Calculated properties

WSbCl (P-6m2, #187) / rev-vdW-DF2 / D_calc 9.003 g/cm3 / average nearest-neighbor distance 2.691 Å / lattice parameter a 3.142 Å / lattice constant c 14.72 Å / mean bond length between the Sb site and its 3 nearest neighbours 2.820 Å
NbMo4 (Fmmm, #69) / DFT (PBE) / D_calc 9.774 g/cm3 / average nearest-neighbor distance 2.732 Å / lattice parameter a 3.186 Å / length of lattice vector b 4.513 Å / lattice constant c 22.53 Å / mean bond length between the Nb site and its 8 nearest neighbours 2.786 Å
B1 zirconium(IV) carbide / DFT (PBEsol) / D_calc 6.726 g/cm3 / lattice parameter a 4.672 Å / mean bond length between the Zr site and its 6 nearest neighbours 2.336 Å; vs measured: density 6.73 g/cm³ (cubic, 293 K), a = 4.7 Å
Ge2SbInSe5 (P3m1, #156) / rVV10 / D_calc 5.584 g/cm3 / average nearest-neighbor distance 2.815 Å / lattice parameter a 4.075 Å / lattice constant c 16.06 Å / avg. 1NN shell distance (Se site) 2.888 Å
GaAs (gallium monoarsenide) (R-3m, #166) / DFT (PBEsol) / D_calc 5.222 g/cm3 / average nearest-neighbor distance 2.454 Å / lattice parameter a 4.004 Å / lattice constant c 19.88 Å / mean bond length between the As site and its 4 nearest neighbours 2.462 Å; vs measured: GaAs (F-43m): density 5.32 g/cm³ (semi-insulating)
Nb2CN (P4/mmm, #123) / DFT (PBE) / D_calc 7.981 g/cm3 / average nearest-neighbor distance 2.224 Å / lattice parameter a 3.145 Å / lattice constant c 4.457 Å / mean bond length between the Nb site and its 6 nearest neighbours 2.225 Å
SrAl2SnO6 (R32) / DFT (PBE) / D_calc 5.493 g/cm3 / average nearest-neighbor distance 1.983 Å / lattice parameter a 5.317 Å / lattice constant c 13.20 Å / mean bond length between the Sn site and its 3 nearest neighbours 2.064 Å
IrCu4Al7 (Pmmm) / DFT (PBE) / D_calc 5.424 g/cm3 / average nearest-neighbor distance 2.533 Å / lattice parameter a 4.230 Å / length of lattice vector b 5.089 Å / lattice constant c 9.034 Å / mean bond length between the Ir site and its 10 nearest neighbours 2.595 Å